Calculated properties

Lu2NO (space group R-3m, no. 166) | r²SCAN | phonon contribution to the basal-plane electrical resistivity at 300 K 12.85 μΩ cm | phonon-limited electrical resistivity ρ_c at 300 K 16.00 μΩ cm | electron-phonon coupling strength λ 0.432 | conduction-electron mean free path at 300 K 9.173 nm
V4In2CO (space group P-3m1, no. 164) | r²SCAN | phonon contribution to the basal-plane electrical resistivity at 300 K 59.34 μΩ cm | phonon-limited electrical resistivity ρ_c at 300 K 71.68 μΩ cm | electron-phonon coupling strength λ 0.513 | conduction-electron mean free path at 300 K 4.033 nm